Calculated properties

We ran DFT (PBEsol) on ordered Rb$_{0.5}$Li$_{0.5}$TaO$_3$ (No. 123) (remark: without LO-TO splitting) and found that its highest Γ-point phonon frequency is 896 cm-1.